LC-ωPBE-D3(BJ)/SMD//B3LYP-D4 gives the aqueous cleavage of the Si-H bond of Si(GeH3)(OH)2-H (a cluster model of SiGe) by OH⁻ (3 further explicit waters, etchant at 1 mol/L, associative path) (remark: this method missed its lab check) a G_rel of the reactant complex (RC) at 25 °C, with the infinitely separated reactants set to zero of -4.0 kJ/mol, a Gibbs free energy change at 25 °C from the separated reactants to transition state 1 (Si-O bond-forming step) of 45.7 kJ/mol, a G_rel of the intermediate (adduct, 25 °C, separated reactants as reference) of 17.2 kJ/mol, a ΔG(separated reactants → TS2) for Si–H bond cleavage with transfer of H at 25 °C of 44.0 kJ/mol and a G(product complex) − G(separated reactants) at 25 °C of -91.6 kJ/mol.

r2SCAN+rVV10 gives Lu-substituted wurtzite Al₀.₆₇Sc₀.₃₃N (16.7% cation-site substitution) (σ = 0, Al₂₄Sc₁₆Lu₈N₄₈ SQS (one configuration), homogeneous P reversal, wurtzite → h-BN-like → inverted wurtzite) a V‡ per cation site of 23.77 Å3, a ratio of lattice constants c/a at the transition state of 1.259 and a calculated band gap (at the transition state) of 1.37 eV.

RPBE gives pseudomorphic Pt on bare TiN(111), ending in Ti (remark: the same calculation in r2SCAN+rVV10 missed its lab check on wetting; the slab's magnetism may be an artefact) a ΔE_f (ML 1) per atom vs. unstrained bulk metal, negative for wetting of -1.43 eV, a ΔE_f (ML 2) per atom vs. unstrained bulk metal of 0.36 eV, a ΔE_f (ML 3) per atom vs. unstrained bulk metal of 0.24 eV, a change in surface energy on adding the first monolayer, relative to the bulk metal of -2.97 J m-2 and an E_b per atom at 1 ML vs. free atoms (positive = bound) of 6.26 eV.

r2SCAN+rVV10//rev-vdW-DF2 predicts that adsorbed C atoms on the Ni-terminated δ-Ni₂Si(100) facet (b < a < c setting) (lateral cell area: 1.05 nm²) (remark: not checked against measurements; the surface itself rearranges) has a ΔE_f per adsorbate at 3.8 nm^-2 vs. CH₄(g) and H₂(g), mean of 2.80 eV and a ΔE_f per adsorbate at 5.7 nm^-2 vs. CH₄(g) and H₂(g), mean of 2.86 eV.

binary-encounter-Bethe (BEB) theory on Hartree-Fock orbitals with an ωB97M-V threshold predicts that gaseous BCl3(SMe2) (name: trichloro(dimethyl sulfide)boron) (remark: not checked against measurements) has a σ_ion (total, electron impact, 12 eV) of 0.518 Å², a σ_ion (total, electron impact, 15 eV) of 2.64 Å², a σ_ion (total, electron impact, 20 eV) of 7.17 Å², a σ_ion (total, electron impact, 30 eV) of 13.7 Å², a σ_ion (total, electron impact, 50 eV) of 19.0 Å² and a σ_ion (total, electron impact, 70 eV) of 20.0 Å².

r²SCAN gives a copper-for-hafnium substitution in baddeleyite-type hafnium oxide (remark: the spin is unsure) an unpaired electron count at charge +3 of 0.0, an unpaired electron count at charge +2 of 1, an unpaired electron count at charge +1 of 0.0, an unpaired electron count at charge -2 of 1, an unpaired electron count at charge -3 of 0.0 and a Cu site-projected magnetic moment inside the PAW augmentation sphere, defect charge +2 of 0.03 μB.

LAK on r2SCAN geometries predicts that an O atom (bonded to 3 Ga; 3.21 Å from the defect) at interstitial H (charge -1; as a hydroxyl; nearest metals Ga at 2.6 Å, Ga at 2.6 Å, Ga at 2.8 Å, Ga at 2.8 Å and Ga at 2.9 Å) in amorphous Ga₂O₃ (remark: such values missed their lab check; a learned potential made the glass; metals trap two of the electrons, and in HSE06 such forms are almost never as stable as charge +1) has a C_Q (e²qQ/h) of ¹⁷O of 6.39 MHz.

r2SCAN ΔSCF predicts that an O atom (of a hydroxyl; neighbours Ga at 1.88 Å (which has 4 O), In at 2.24 Å (6 O), Zn at 2.25 Å (5 O); H at 1.001 Å; 1.0 Å from the defect) at interstitial H (charge +1; as a hydroxyl; nearest metals Ga at 2.3 Å, Ga at 2.7 Å, Zn at 2.7 Å, In at 2.8 Å and Zn at 3.0 Å) in melt-quenched amorphous InGaZnO₄ (quench rate 270 K/ps) (remark: a learned potential made the glass; without the cell's charged background, about 0.2 eV higher per unit of positive charge) has an O 1s XPS binding energy shift vs. the mean over O atoms in the defect-free film of 2.20 eV.

LAK on r2SCAN geometries gives a Ga atom (with a share of the trapped electrons; neighbours O at 1.94, 1.97, 2.01 and 2.02 Å; nearest metal In at 2.77 Å; 4.69 Å from the defect) at interstitial H (charge -1; as a hydroxyl; nearest metals In at 2.6 Å, In at 2.6 Å, Zn at 2.7 Å, In at 2.8 Å and In at 2.8 Å) in amorphous In-Ga-Zn-O (In:Ga:Zn = 4:1:1) (remark: such values missed their lab check; a learned potential made the glass; metals trap two of the electrons, and in HSE06 such forms are almost never as stable as charge +1) a ⁷¹Ga quadrupole coupling constant (C_Q) of 17.5 MHz and an EFG tensor asymmetry of 0.17.

r2SCAN+rVV10 predicts that the reaction InCH3(g) → InCH3* (adsorption of a growth species) on H-covered GaP(001)-2×2 (one H on each dimer, 1.18 nm² cell) has a shortest bond from the adsorbed In to the surface's P of 2.77 Å, a Hirshfeld charge of the adsorbed In atom of 0.23 e and a Hirshfeld charge of the adsorbed C atom of -0.27 e.

HSE06 on r2SCAN+rVV10 geometries predicts that O-deficient, N-doped tetragonal HfO₂ (P42/nmc) with 3.12% N on anion sites and 1.56% compensating vacancies on O sites (in-plane lattice fixed to that of the (111)-oriented polar phase under 0% biaxial strain, own lowest-energy orientation, Hf₃₂O₆₁N₂ supercell) (remark: not checked against measurements; the tetragonal cell is distorted, and is tetragonal only on average) has a calculated band gap (counting any defect levels) of 5.45 eV.

transition-state theory on PBE0-D3(BJ) predicts that the gas-phase reaction HfF4 + H2O → HfF3(OH) + HF (remark: not checked against measurements; the saddle lies below the separated products; the barrier from the reactants' complex may be much higher) has a log10 of the rate per molecule in s⁻¹ at a co-reactant partial pressure of 100 Pa and 200 °C of 3.0, a log10 of the rate per molecule in s⁻¹ at a co-reactant partial pressure of 100 Pa and 300 °C of 3.1 and a log10 of the rate per molecule in s⁻¹ at a co-reactant partial pressure of 100 Pa and 400 °C of 3.1.

r2SCAN + T-matrix and Boltzmann transport gives a potassium-for-magnesium substitution in MgO (magnesium oxide) (Fm-3m) (charge state -1, free-carrier scattering neglected, defect concentration 1 × 10²⁰ cm⁻³) (remark: this method missed its lab check on dopants that give free carriers; the defect's scattering is probably a little low) a phonon thermal conductivity at 300 K with defect-induced force-constant changes but no mass difference of 43.8 W m-1 K-1.

r2SCAN-D4//ωB97X-D3(BJ) gives the gas-phase dissociative ionization e⁻ + MoH5 → MoH4 + H⁺ + 2 e⁻ (remark: not checked against measurements) a thermochemical threshold E_th(0 K) of 15.70 eV.

ωB97M-V//ωB97X-D3(BJ) predicts that gaseous TiCp2Cl2 (name: dichlorobis(cyclopentadienyl)titanium) (remark: not checked against measurements) has an ionisation energy (vertical) of 8.50 eV, an AIE of 8.24 eV, an EA_vert of 1.62 eV, an adiabatic EA of 2.09 eV and a vertical detachment energy of the anion of 2.27 eV.

scalar-relativistic ωB97M-V predicts that an isolated pair of neutral Te and Lu atoms (lowest electronic state found, head-on collision, by centre-of-mass energy) (remark: not checked against measurements) has a distance of closest approach r_0 at E = 1 eV of 2.045 angstrom, a distance of closest approach r_0 at E = 3 eV of 1.968 angstrom, a distance of closest approach r_0 at E = 10 eV of 1.797 angstrom, a distance of closest approach r_0 at E = 30 eV of 1.557 angstrom, a distance of closest approach r_0 at E = 100 eV of 1.253 angstrom and a distance of closest approach r_0 at E = 300 eV of 0.988 angstrom.

RPBE//rev-vdW-DF2 predicts that the reaction MoCp2Cl* + Al(CH3)3Cl* → Mo(CH3)Cp2Cl* + Al(CH3)2Cl* on Mo(110) (remark: this method puts whole depositions too far uphill; a pose with a barely broken bond is lower) has a surface reaction energy ΔE, each adsorbate in its own cell of -0.38 eV.

r2SCAN+rVV10 predicts that the etch step (*O)2Si(CH3)2 + HCl(g) → (*O)2SiCl(CH3) + CH4(g) (HCl replacing CH3) on amorphous SiO₂ slab with 4.1 Si-bound CH₃ groups per nm² of surface (Si site with initial bond lengths Si-O 1.64, 1.65 Å and Si-C 1.84, 1.85 Å, breaking the 1.84 Å bond, 1.45 nm² cell) (remark: one patch of a glass that a learned potential made; one site of one small amorphous model; so low a frequency is only rough) has a lower-bound value of the transition structure's imaginary frequency of 154 1/cm.

PBE0-D3(BJ)/SMD//B3LYP-D4 gives the aqueous reaction H2O + In(OH)2(AsH2)(H2O) → AsH3 + In(OH)3(H2O) (undissociated molecules at 1 mol/L in pure water, no explicit solvent) (remark: checked against only a few measurements) a Gibbs free energy of reaction at 25 °C of 50.1 kJ/mol.

HISS gives a missing O atom near the interface of SiO₂ with 4H-SiC(1-100) (within a-SiO₂, 0.3 Å beyond interface 2, first shell of 2 Si) (remark: one site in one model; a metastable level in HSE06; the same calculation in HSE06 missed its lab check) a +2/+1 trap level above the valence band edge of 4H-SiC of 0.60 eV and a +1/0 trap level above the valence band edge of 4H-SiC of 0.39 eV.

RPBE ΔSCF on r2SCAN+rVV10 geometries gives a surface Ti atom (bonded to 6 N; 2.3 Å below the surface's top heavy atom; one of 12 alike) of bare TiN(111), ending in Ti (remark: its lab check passed, but had no case like this) a Ti 2p3/2 binding energy shift relative to the substrate peak of -0.06 eV.

PBEsol on r2SCAN geometries gives the intrinsic SF on (111) in GaSb (gallium antimonide) (F-43m) a fault energy per unit area of 45.9 mJ/m².

HSE06 (relaxed in HSE06) predicts that N_O in amorphous In-Ga-Zn-O (In:Ga:Zn = 2:2:1) (site: O, original bonds: In 2.10/2.11/2.16/2.65 Å, Fermi level: CBM, reference states: ½N₂ and ½O₂) (remark: a learned potential made the glass; not checked against measurements, and a related check on crystals missed; one site in one model) has a ΔE_f (charge +1) of 5.66 eV, a ΔE_f (charge 0) of 4.70 eV and a ΔE_f (charge -1) of 3.39 eV.

PBE0-D3(BJ)//ωB97X-D3(BJ) gives the gas-phase ion-pair formation e⁻ + MoF5 → MoF4⁺ + F⁻ + e⁻ (remark: not checked against measurements) a thermochemical threshold E_th(0 K) of 10.19 eV.

HSE06 predicts that substitutional fluorine in cubic diamond (carbon) has a shortest F–C separation, defect charge +1 of 1.39 angstrom, a F dopant offset from the lattice site at q = +1 of 0.37 angstrom, a shortest F–C separation, defect charge 0 of 1.33 angstrom, a F dopant offset from the lattice site at q = 0 of 0.43 angstrom, a shortest F–C separation, defect charge -1 of 1.30 angstrom and a F dopant offset from the lattice site at q = -1 of 0.49 angstrom.

RPBE predicts that threefold-coordinated Si atom bonded to two N and one O, close to the Si₂N₂O/Si(001) interface (3.4 Å into the amorphous Si2N2O from interface 2, total charge 0, reaction: Si-H + NH3 → Si-NH2 + H2) (remark: one path at one site in one model; the bonds that change differ from those named; not checked against measurements) has an E_a (forward) of 2.31 eV, a back-reaction barrier, E_b,rev of 0.79 eV and a reaction energy, ΔE of 1.51 eV.

transition-state theory on HSE06-D3(BJ)//r2SCAN+rVV10 gives the reaction Cl* + H* → HCl(g) (recombinative desorption) at two neighbouring top atoms (Ge-Cl and Ge-H) on otherwise H-covered Si(111) (1.15 nm² cell) (remark: r2SCAN+rVV10 missed its lab check on barriers; a state with two lone dangling bonds may have a lower, spin-polarized form; the products lie above the transition state; the saddle may be that of another motion) a log10(k/s⁻¹) at 400 °C of -2.1, a log10(k/s⁻¹) at 600 °C of 1.7, a log10(k/s⁻¹) at 800 °C of 4.1 and a log10(k/s⁻¹) at 1000 °C of 5.8.

PBEsol + dilute-defect thermodynamics gives interstitial zirconium in Al₃Zr (zirconium trialuminide) (I4/mmm) (Al3Zr-type structure) (remark: not checked against measurements) an effective defect formation energy in the stoichiometric compound at low temperature of 3.90 eV.

ωB97X-D3(BJ) gives gaseous MoCl3(NEt2) (name: trichloro(diethylamido)molybdenum) a highest Cl Hirshfeld spin population of 0.17 and a Hirshfeld spin on the diethylamide ligand of 0.05.

rev-vdW-DF2 predicts that Si₂Cl₆* → SiCl₂SiCl₃* + Cl* on Co-precovered, Si-terminated CoSi₂(111) (2.7 Co/nm²) (lateral cell area: 1.12 nm²) (remark: this method missed its lab check on clean surfaces' barriers; DFT didn't follow the whole path; the saddle is mainly another motion than the bond's breaking; it binds differently on the clean surface) has a TS energy shift, covered minus clean surface, gas-referenced of -1.40 eV.

r2SCAN ΔSCF on HSE06+D3(BJ) geometries predicts that the mean line of the regular S atoms inside the monolayer MoS2 in a stack of a-HfO₂ on monolayer MoS₂ (remark: one small model of the interface) has a core-level S 2p3/2 binding energy (from the valence band maximum of monolayer MoS2, calibrated to one measured line) of 160.97 eV.

DLPNO-CCSD(T)/CBS//B3LYP-D4 plus ωB97M-V/SMD solvation gives the oxidation of the Ge–Si bond in the SiGe cluster model GeH₂(SiH₃)-SiH₃ by HO₂⁻ in water (stepwise oxidation, etchant concentration 1 mol/L, no extra explicit H2O) (remark: this method missed its lab check; the change with temperature is unreliable; with so few waters the separated reactants lie too high, so the etchant seems too reactive; ωB97M-V's barriers for Ge and SiGe are far above those from measured etch rates) a lg(k/s⁻¹) per bond from Eyring theory at 80 °C and c(etchant) = 1 mol/L of 7.5.